[r2SCAN+rVV10] amorphous Si87Ba13 oxynitride with 55% N (remark: a learned potential made the glass): specific heat capacity in the harmonic approximation at 100 K = 0.189 J/(g K), specific heat capacity in the harmonic approximation at 150 K = 0.305 J/(g K), specific heat capacity in the harmonic approximation at 200 K = 0.407 J/(g K), specific heat capacity in the harmonic approximation at 250 K = 0.496 J/(g K), specific heat capacity in the harmonic approximation at 300 K = 0.570 J/(g K), specific heat capacity in the harmonic approximation at 400 K = 0.682 J/(g K)
[r2SCAN+rVV10] a-ITO (In:Sn = 75:25) (remark: a learned potential made the glass): specific heat capacity in the harmonic approximation at 500 K = 0.419 J/(g K), specific heat capacity in the harmonic approximation at 600 K = 0.431 J/(g K)
[r2SCAN+rVV10] amorphous Ge42Sb23Se35 (remark: a learned potential made the glass): specific heat capacity in the harmonic approximation at 100 K = 0.205 J/(g K), specific heat capacity in the harmonic approximation at 150 K = 0.244 J/(g K), specific heat capacity in the harmonic approximation at 200 K = 0.261 J/(g K), specific heat capacity in the harmonic approximation at 250 K = 0.271 J/(g K), specific heat capacity in the harmonic approximation at 300 K = 0.276 J/(g K), specific heat capacity in the harmonic approximation at 400 K = 0.282 J/(g K)
[r2SCAN meta-GGA] amorphous Co56P21Zr12B11 (remark: a learned potential made the glass): specific heat capacity in the harmonic approximation at 100 K = 0.217 J/(g K), specific heat capacity in the harmonic approximation at 150 K = 0.305 J/(g K), specific heat capacity in the harmonic approximation at 200 K = 0.360 J/(g K), specific heat capacity in the harmonic approximation at 250 K = 0.394 J/(g K), specific heat capacity in the harmonic approximation at 300 K = 0.416 J/(g K), specific heat capacity in the harmonic approximation at 400 K = 0.442 J/(g K)
[r2SCAN+rVV10] a-SiC₀.₅₄₅N₀.₇₂₇ (density 2.489 g/cm³) (remark: a learned potential made the glass): specific heat capacity in the harmonic approximation at 100 K = 0.182 J/(g K), specific heat capacity in the harmonic approximation at 150 K = 0.351 J/(g K), specific heat capacity in the harmonic approximation at 200 K = 0.508 J/(g K), specific heat capacity in the harmonic approximation at 250 K = 0.641 J/(g K), specific heat capacity in the harmonic approximation at 300 K = 0.749 J/(g K), specific heat capacity in the harmonic approximation at 400 K = 0.906 J/(g K)
[r2SCAN meta-GGA] amorphous nickel-boron (78 at.% Ni and 22 at.% B) (remark: a learned potential made the glass): specific heat capacity in the harmonic approximation at 100 K = 0.224 J/(g K), specific heat capacity in the harmonic approximation at 150 K = 0.320 J/(g K), specific heat capacity in the harmonic approximation at 200 K = 0.380 J/(g K), specific heat capacity in the harmonic approximation at 250 K = 0.417 J/(g K), specific heat capacity in the harmonic approximation at 300 K = 0.442 J/(g K), specific heat capacity in the harmonic approximation at 400 K = 0.472 J/(g K)
[r2SCAN+rVV10] amorphous C56H28Si11O5 at 1.690 g/cm³ (remark: a learned potential made the glass): specific heat capacity in the harmonic approximation at 100 K = 0.254 J/(g K), specific heat capacity in the harmonic approximation at 150 K = 0.422 J/(g K), specific heat capacity in the harmonic approximation at 200 K = 0.588 J/(g K), specific heat capacity in the harmonic approximation at 250 K = 0.749 J/(g K), specific heat capacity in the harmonic approximation at 300 K = 0.900 J/(g K), specific heat capacity in the harmonic approximation at 400 K = 1.16 J/(g K)
[r2SCAN+rVV10] amorphous In47Ga30Sn23 oxide (remark: a learned potential made the glass): specific heat capacity in the harmonic approximation at 500 K = 0.458 J/(g K), specific heat capacity in the harmonic approximation at 600 K = 0.472 J/(g K)
[r2SCAN+rVV10] amorphous indium-selenium (19 at.% In and 81 at.% Se) (remark: a learned potential made the glass): specific heat capacity in the harmonic approximation at 100 K = 0.216 J/(g K), specific heat capacity in the harmonic approximation at 150 K = 0.250 J/(g K), specific heat capacity in the harmonic approximation at 200 K = 0.266 J/(g K), specific heat capacity in the harmonic approximation at 250 K = 0.274 J/(g K), specific heat capacity in the harmonic approximation at 300 K = 0.279 J/(g K), specific heat capacity in the harmonic approximation at 400 K = 0.284 J/(g K)
[r2SCAN+rVV10] amorphous arsenic-tellurium-sulfur (8 at.% As, 60 at.% Te and 32 at.% S) (remark: a learned potential made the glass): specific heat capacity in the harmonic approximation at 500 K = 0.264 J/(g K), specific heat capacity in the harmonic approximation at 600 K = 0.265 J/(g K)
[r2SCAN meta-GGA] amorphous cobalt-boron-carbon (66 at.% Co, 28 at.% B and 6 at.% C) (remark: a learned potential made the glass): specific heat capacity in the harmonic approximation at 100 K = 0.216 J/(g K), specific heat capacity in the harmonic approximation at 150 K = 0.321 J/(g K), specific heat capacity in the harmonic approximation at 200 K = 0.392 J/(g K), specific heat capacity in the harmonic approximation at 250 K = 0.441 J/(g K), specific heat capacity in the harmonic approximation at 300 K = 0.475 J/(g K), specific heat capacity in the harmonic approximation at 400 K = 0.516 J/(g K)
[r2SCAN+rVV10] amorphous Hf76Mg19La5 oxide (remark: a learned potential made the glass): specific heat capacity in the harmonic approximation at 100 K = 0.125 J/(g K), specific heat capacity in the harmonic approximation at 150 K = 0.187 J/(g K), specific heat capacity in the harmonic approximation at 200 K = 0.237 J/(g K), specific heat capacity in the harmonic approximation at 250 K = 0.274 J/(g K), specific heat capacity in the harmonic approximation at 300 K = 0.301 J/(g K), specific heat capacity in the harmonic approximation at 400 K = 0.335 J/(g K)
[r2SCAN+rVV10] amorphous tin-germanium-selenium (15 at.% Sn, 12 at.% Ge and 73 at.% Se) (remark: a learned potential made the glass): specific heat capacity in the harmonic approximation at 100 K = 0.210 J/(g K), specific heat capacity in the harmonic approximation at 150 K = 0.248 J/(g K), specific heat capacity in the harmonic approximation at 200 K = 0.266 J/(g K), specific heat capacity in the harmonic approximation at 250 K = 0.276 J/(g K), specific heat capacity in the harmonic approximation at 300 K = 0.282 J/(g K), specific heat capacity in the harmonic approximation at 400 K = 0.288 J/(g K)
[r2SCAN meta-GGA] amorphous iron-tantalum-silicon-boron (56 at.% Fe, 16 at.% Ta, 12 at.% Si and 16 at.% B) (remark: a learned potential made the glass): specific heat capacity in the harmonic approximation at 100 K = 0.178 J/(g K), specific heat capacity in the harmonic approximation at 150 K = 0.247 J/(g K), specific heat capacity in the harmonic approximation at 200 K = 0.288 J/(g K), specific heat capacity in the harmonic approximation at 250 K = 0.313 J/(g K), specific heat capacity in the harmonic approximation at 300 K = 0.330 J/(g K), specific heat capacity in the harmonic approximation at 400 K = 0.350 J/(g K)
[r2SCAN+rVV10] a-Si₂₆.₇Ca₁₅.₇O₃₄.₆N₂₃ (remark: a learned potential made the glass): specific heat capacity in the harmonic approximation at 500 K = 0.907 J/(g K), specific heat capacity in the harmonic approximation at 600 K = 0.957 J/(g K)
[r2SCAN+rVV10] a-Si₂₂B₁₅.₉O₅₁N₁₁.₂ (remark: a learned potential made the glass): specific heat capacity in the harmonic approximation at 500 K = 1.06 J/(g K), specific heat capacity in the harmonic approximation at 600 K = 1.14 J/(g K)
[r2SCAN+rVV10] amorphous tin-tellurium (11 at.% Sn and 89 at.% Te) (remark: a learned potential made the glass): specific heat capacity in the harmonic approximation at 100 K = 0.171 J/(g K), specific heat capacity in the harmonic approximation at 150 K = 0.184 J/(g K), specific heat capacity in the harmonic approximation at 200 K = 0.190 J/(g K), specific heat capacity in the harmonic approximation at 250 K = 0.192 J/(g K), specific heat capacity in the harmonic approximation at 300 K = 0.194 J/(g K), specific heat capacity in the harmonic approximation at 400 K = 0.195 J/(g K)
[r2SCAN+rVV10] amorphous C50H50 at 1.605 g/cm³ (remark: a learned potential made the glass): specific heat capacity in the harmonic approximation at 500 K = 1.87 J/(g K), specific heat capacity in the harmonic approximation at 600 K = 2.15 J/(g K)
[r2SCAN+rVV10] a-Si₀.₄₃₇N₀.₅₆₃:H (5 at.% H, density 2.8 g/cm³) (remark: a learned potential made the glass): specific heat capacity in the harmonic approximation at 100 K = 0.162 J/(g K), specific heat capacity in the harmonic approximation at 150 K = 0.320 J/(g K), specific heat capacity in the harmonic approximation at 200 K = 0.472 J/(g K), specific heat capacity in the harmonic approximation at 250 K = 0.606 J/(g K), specific heat capacity in the harmonic approximation at 300 K = 0.718 J/(g K), specific heat capacity in the harmonic approximation at 400 K = 0.885 J/(g K)
[r2SCAN+rVV10] amorphous Sc-doped ZrO₂ (18 cation % Sc) (remark: a learned potential made the glass): specific heat capacity in the harmonic approximation at 500 K = 0.573 J/(g K), specific heat capacity in the harmonic approximation at 600 K = 0.591 J/(g K)
[r2SCAN+rVV10] amorphous silver-germanium-tellurium (13 at.% Ag, 16 at.% Ge and 71 at.% Te) (remark: a learned potential made the glass): specific heat capacity in the harmonic approximation at 100 K = 0.179 J/(g K), specific heat capacity in the harmonic approximation at 150 K = 0.196 J/(g K), specific heat capacity in the harmonic approximation at 200 K = 0.204 J/(g K), specific heat capacity in the harmonic approximation at 250 K = 0.208 J/(g K), specific heat capacity in the harmonic approximation at 300 K = 0.210 J/(g K), specific heat capacity in the harmonic approximation at 400 K = 0.212 J/(g K)
[r2SCAN+rVV10] amorphous Si54N46 at 2.782 g/cm³ (remark: a learned potential made the glass): specific heat capacity in the harmonic approximation at 500 K = 0.934 J/(g K), specific heat capacity in the harmonic approximation at 600 K = 0.991 J/(g K)
[r2SCAN+rVV10] a-Hf₂₄.₂Al₁₃.₆O₄₉.₂N₁₃.₁ (remark: a learned potential made the glass): specific heat capacity in the harmonic approximation at 500 K = 0.384 J/(g K), specific heat capacity in the harmonic approximation at 600 K = 0.399 J/(g K)
[r2SCAN+rVV10] a-La₁₆.₆Hf₁₃.₄Zr₆.₁O₆₃.₉ (remark: a learned potential made the glass): specific heat capacity in the harmonic approximation at 100 K = 0.146 J/(g K), specific heat capacity in the harmonic approximation at 150 K = 0.212 J/(g K), specific heat capacity in the harmonic approximation at 200 K = 0.261 J/(g K), specific heat capacity in the harmonic approximation at 250 K = 0.295 J/(g K), specific heat capacity in the harmonic approximation at 300 K = 0.319 J/(g K), specific heat capacity in the harmonic approximation at 400 K = 0.348 J/(g K)
[r2SCAN+rVV10] amorphous Hf76La14Al10 oxide (remark: a learned potential made the glass): specific heat capacity in the harmonic approximation at 500 K = 0.341 J/(g K), specific heat capacity in the harmonic approximation at 600 K = 0.353 J/(g K)
[r2SCAN+rVV10] amorphous As39Ge9Se52 (remark: a learned potential made the glass): specific heat capacity in the harmonic approximation at 500 K = 0.318 J/(g K), specific heat capacity in the harmonic approximation at 600 K = 0.320 J/(g K)
[r2SCAN+rVV10] amorphous copper-arsenic-tellurium-selenium (30 at.% Cu, 10 at.% As, 54 at.% Te and 6 at.% Se) (remark: a learned potential made the glass): specific heat capacity in the harmonic approximation at 100 K = 0.197 J/(g K), specific heat capacity in the harmonic approximation at 150 K = 0.223 J/(g K), specific heat capacity in the harmonic approximation at 200 K = 0.233 J/(g K), specific heat capacity in the harmonic approximation at 250 K = 0.239 J/(g K), specific heat capacity in the harmonic approximation at 300 K = 0.242 J/(g K), specific heat capacity in the harmonic approximation at 400 K = 0.245 J/(g K)
[r2SCAN+rVV10] a-Al₂HfO₅ (remark: a learned potential made the glass): specific heat capacity in the harmonic approximation at 100 K = 0.149 J/(g K), specific heat capacity in the harmonic approximation at 150 K = 0.242 J/(g K), specific heat capacity in the harmonic approximation at 200 K = 0.323 J/(g K), specific heat capacity in the harmonic approximation at 250 K = 0.388 J/(g K), specific heat capacity in the harmonic approximation at 300 K = 0.438 J/(g K), specific heat capacity in the harmonic approximation at 400 K = 0.505 J/(g K)
[r2SCAN meta-GGA] amorphous titanium-copper-boron (50 at.% Ti, 29 at.% Cu and 21 at.% B) (remark: a learned potential made the glass): specific heat capacity in the harmonic approximation at 500 K = 0.526 J/(g K), specific heat capacity in the harmonic approximation at 600 K = 0.536 J/(g K)
[r2SCAN+rVV10] amorphous germanium-silicon-sulfur (32 at.% Ge, 33 at.% Si and 35 at.% S) (remark: a learned potential made the glass): specific heat capacity in the harmonic approximation at 500 K = 0.538 J/(g K), specific heat capacity in the harmonic approximation at 600 K = 0.548 J/(g K)
[r2SCAN+rVV10] amorphous Sn73Zn27 oxide (remark: a learned potential made the glass): specific heat capacity in the harmonic approximation at 100 K = 0.169 J/(g K), specific heat capacity in the harmonic approximation at 150 K = 0.250 J/(g K), specific heat capacity in the harmonic approximation at 200 K = 0.312 J/(g K), specific heat capacity in the harmonic approximation at 250 K = 0.359 J/(g K), specific heat capacity in the harmonic approximation at 300 K = 0.394 J/(g K), specific heat capacity in the harmonic approximation at 400 K = 0.438 J/(g K)
[r2SCAN+rVV10] a-Ta₁₅.₅Ti₇.₄La₄.₆Nb₃.₄O₆₉ (remark: a learned potential made the glass): specific heat capacity in the harmonic approximation at 100 K = 0.153 J/(g K), specific heat capacity in the harmonic approximation at 150 K = 0.226 J/(g K), specific heat capacity in the harmonic approximation at 200 K = 0.282 J/(g K), specific heat capacity in the harmonic approximation at 250 K = 0.324 J/(g K), specific heat capacity in the harmonic approximation at 300 K = 0.356 J/(g K), specific heat capacity in the harmonic approximation at 400 K = 0.397 J/(g K)